Simulation summary

| Formula | Symmetry | System | Theory | Remark | Result | expt. |
|---|---|---|---|---|---|---|
| Cs27 Ga11 Te10 | P3, no. 143 | - | r2SCAN | - | total magnetic moment per atom 0.00 μB/atom | - |
| CrZrO5 | Pnma | - | r2SCAN | - | bulk modulus B0 92 GPa | - |
| Zn3Be8GaTe12 | P1 | no spin | r2SCANh | - | mean atomic volume 24.6 Å³/atom | - |
| ordered BaGe₀.₅Si₀.₅N₂ | Cmc2₁, no. 36 | - | r2SCAN | - | crystal density 4.48 g/cm³; energy relative to competing phases 286 meV/atom; cohesive energy per atom 4.72 eV atom⁻¹ | - |
| Y2MgAs2Te | P4/nmm | (001) surface | r2SCAN | - | workfunction 4.78 eV | - |
| Ca4 Ni3 O10 (010) surface | P2₁/c, no. 14 | - | r2SCAN | on (010), C next to Ni, H to O | energy of CH₄ fragments coadsorbed on neighboring sites, in the trial's functional -1.29 eV | - |
| Hf4 Ir1 Mn1 Os2 | P4/mmm, no. 123 | - | r2SCAN | - | shear modulus 112 GPa; E-modulus 287 GPa | - |
| Cl5 Rh1 Sn1 (102̄) surface | P2₁/c, no. 14 | - | r2SCAN | - | VBM depth below vacuum 7.15 eV | - |
| Ga1 Si1 Te1 | P3̄m1, no. 164 | - | r2SCAN+D4 | - | crystal density 4.67 g/cm³; energy relative to competing phases 27 meV/atom | - |
| trizinc dinitride | P3̄m1, no. 164 | - | r2SCAN | - | largest {hkl} Wulff area fraction 64 %; elongation of the Wulff shape 1 | - |
| CsCl-type PdBe (211) surface | - | - | r2SCAN | - | workfunction 4.62 eV | - |
| Cl16 Si1 Zn6 | I4̄3m, no. 217 | Al-for-Zn substitution (Al_Zn) | the study of a defect in HSE06 (with r2SCAN's lattice and size correction) | - | ionisation energy of the Al donor (E_CBM − ED) from HSE06 1.21 eV; HSE06 defect acceptor level above the VBM 4.68 eV; HSE06 trap depth of the deepest defect level, relative to the nearest band edge 1.21 eV | - |
| anti-Ruddlesden–Popper Ca₄Bi₂O | - | - | r2SCAN+rVV10 | - | shear modulus 35 GPa; E-modulus 85 GPa | - |
| zirconium chloride | P2₁2₁2, no. 18 | - | r2SCAN+rVV10 | - | mean specific surface energy of the Wulff polyhedron 0.15 J/m2; largest {hkl} Wulff area fraction 30 %; flatness of the crystal's equilibrium form 1.37; elongation of the Wulff shape 1.48; particle sphericity from the Wulff construction 0.87; E_f of a 5 nm nanoparticle -2.111 eV atom⁻¹ | - |
| O6 Pb2 Rh1 Ta1 | Fm3̄m, no. 225 | - | r2SCAN | - | optical dielectric constant calculated with r2SCAN 7.49 | - |
| C1 N3 Nb4 (112̄0) surface | P6̄m2, no. 187 | - | r2SCAN | - | workfunction 4.48 eV | - |
| ordered InSb₀.₂As₀.₄P₀.₄ | C2, no. 5 | - | r2SCAN+rVV10 | - | bulk modulus B0 61 GPa | - |
| tellurite (tellurium(IV) oxide) | - | - | HSE06+D3 | - | ΔEf -0.99 eV atom⁻¹ | formation enthalpy = -77.1 kcal/mol (tellurite) |
| bismuth orthoniobate | Pnna, no. 52 | - | G0W0@r2SCAN (with r2SCAN's spin-orbit coupling added) | - | calculated G0W0+SOC direct band gap 4.38 eV; smallest vertical gap minus band gap by single-shot GW including spin-orbit effects 0.06 eV | - |
| PdPtSb2Se2 | Pca21 | (110) surface | r2SCAN+rVV10 | - | workfunction 4.96 eV | - |
| MnScN | P4/mmm | - | r2SCAN | - | ΔEf -1.41 eV atom⁻¹ | - |
| In4 Lu15 N20 Nb1 | R3m, no. 160 | - | r2SCAN | - | bulk modulus B0 193 GPa | - |
| I1 La2 Pd1 | P4/mmm, no. 123 | - | a learned potential, on a structure that the potential relaxed and DFT didn't | - | V_MLIP (MLIP-relaxed geometry, not DFT-relaxed) 27.64 Å³/atom; E_f (MLIP energy and geometry, not DFT-relaxed) -0.880 eV atom⁻¹; energy relative to competing phases from a machine-learning potential, on a geometry optimized with the potential but not with DFT 166 meV/atom | - |
| In2 N3 Nb4 | P6̄m2, no. 187 | - | r2SCAN | - | bulk modulus B0 195 GPa | - |